Calculated properties

La₈PSn₅ (space group I4̄), Pb at the Sn position (site 1 of 2), 1 in 10
functional: r²SCAN+SOC
substitution energy: 0.1 eV